| crystal | symmetry | case | functional | formation energy [eV] |
|---|---|---|---|---|
| ordered YTa₀.₅Nb₀.₅O₄ | C2 | neutral vacant niobium site (Va(Nb)), 48-atom simulation cell, with respect to the elemental phases | PBEsol | 17.07 |